First-principles data

CaO6Br2 (C2/c); r2SCAN; mean distance from the Ca site to its 10 nearest neighbours: 2.642 Å
CaGeAs2O8 (C2/m); r2SCAN; mean distance from the Ca site to its 10 nearest neighbours: 2.733 Å